We ran transition-state theory on RPBE with PBEsol's prefactor on a lone Ta ad-atom on Zr(0001) (remark: the same calculation in r2SCAN+rVV10 missed its lab check on barriers; the program warned about an electronic state; the slab's magnetism may be an artefact) and found that its hopping rate per path in the easiest direction at 25 °C is 8.7e+09 s⁻¹ and its hopping rate per path in the easiest direction at 100 °C is 2.4e+10 s⁻¹.
When the aqueous cleavage of the Si-Cl bond of Si(SiH3)3-Cl (a cluster model of silicon after a halogen's etch) by F⁻ (3 further explicit waters, etchant at 1 mol/L, associative path) is calculated with ωB97M-V/SMD//B3LYP-D4 (remark: this method missed its lab check; no saddle was found, so a constrained structure stands in for it), the TS2 electronic energy (Si-Cl bond breaks, vs. free reactants) is -93.3 kJ/mol.
We ran harmonic transition-state theory on RPBE//rev-vdW-DF2 on the reaction ScI* + H* → Sc* + HI* on Sc/Si-terminated ScSi(010) (axes c < a < b) (remark: the saddle is mainly another motion than the bond's breaking) and found that its log10(k_rev/s⁻¹) at 300 °C, per site at unit coverages is 12.4.
When interstitial Ag in MgAl2O4 spinel (space group Fd-3m) is calculated with DD-RSH-CAM (remark: a lower state may be missing; this method missed its lab check on levels), the ZPL of the conduction-band-to-defect transition (initial charge state +2) is 6.64 eV, the dFC (electron capture, initial charge state +2) is 1.41 eV, the average phonon energy for electron capture in charge state +2 is 86 meV, the lower-bound Huang-Rhys factor for capture of an electron by the defect with charge +2 is 16.5, the classical barrier height Eb for radiationless electron capture at defect charge +2 is 4.85 eV and the emission peak energy for radiative electron capture in charge state +2 is 5.23 eV.
When interstitial Li at the Ga core of the 60° perfect dislocation in gallium phosphide (space group F4̄3m) (Burgers vector 1/2⟨110⟩, line along ⟨110⟩, glide plane (111), core structure: glide set, with a 5/7 ring and a single period, one defect per 15.4 Å of line) is calculated with HSE06 on r2SCAN geometries (remark: not checked against measurements), the stable q (core site, EF − EV = Eg/2) is -1 e and the equilibrium charge state q in the bulk for EF = E_VBM + Eg/2 is 1 e.
When the reactant complex of the gas-phase protolysis ReCl5 + H2O2 → Re(OOH)Cl4 + HCl (triplet) is calculated with PBE0-D3(BJ)//ωB97X-D3(BJ) (remark: not checked against measurements; strong spin-orbit coupling is left out), the ΔH_298 with respect to the isolated reactants is -51.2 kJ/mol.
When HCHO adsorbed on Ir(111) precovered with 1.9 (EtCp) per nm² (1.61 nm² cell) is calculated with RPBE//rev-vdW-DF2 (remark: the same calculation in rev-vdW-DF2 missed its lab check on clean surfaces), the energy of adsorption (negative = exothermic) is -0.02 eV.
We ran HSE06 on r2SCAN geometries on the nearest metal to an H on metal at an O vacancy holding one H (charge -1; with two electrons trapped on metals) in low-density amorphous InGaZnO₄ (5.53 g/cm³) (remark: such values missed their lab check; a learned potential made the glass; most sites may ionize in a larger cell; some sites include a lasting rearrangement of the glass; most sites are probably less stable than at charge +1) and found that its mean absolute ⁶⁷Zn quadrupolar coupling constant C_Q over 8 sites where that atom is Zn is 26.7 MHz, its unsigned ⁶⁷Zn QCC (C_Q), min. over 8 Zn sites is 14.4 MHz, its unsigned ⁶⁷Zn QCC (C_Q), max. over 8 Zn sites is 47.2 MHz and its 1σ scatter of absolute ⁶⁷Zn C_Q values over 8 sites occupied by Zn is 11.2 MHz.